unsupported 8-cation-layer (101) slab cleaved from ferroelectric o-Hf0.5Zr0.5O2 (Pca21), polar c axis, alternating Hf and Zr planes, 1 O adsorbed as peroxide on each surface per 37 Å² cell by r2SCAN+rVV10 (remark: not checked against measurements; it may have no barrier to the lower form; only metastable) => cation-plane spacing d(7–8), numbered inwards from the face at the positive end of the polarisation 1.612 Å